Simulation summary

| Formula | Symmetry | System | Theory | Remark | Result |
|---|---|---|---|---|---|
| aluminum nitride | P63mc | ordered alloy formed by replacing 1 out of every 4 Al atoms with Y, WZ structure, P3m1 Al3YN4 cell, charge state q = 0, Y substituted on whole (0001) planes | DFT (r2SCAN) | a plane has slipped, so the cell is no longer wurtzite | mean a-axis lattice parameter in terms of the host cell 3.208 Å; mean c lattice constant per host cell 5.265 Å |
| ruthenium | P63/mmc | ordered alloy formed by replacing 1 out of every 16 Ru atoms with Zn, P-6m2 Ru15Zn simulation cell, zero net charge | RPBE | - | mean a-axis lattice parameter in terms of the host cell 2.737 Å; mean c lattice constant per host cell 4.322 Å |
| copper | Fm-3m | ordered alloy formed by replacing 1 out of every 16 Cu atoms with Li, neutral Im-3m Cu15Li cell | RPBE | - | mean a-axis lattice parameter in terms of the host cell 3.677 Å |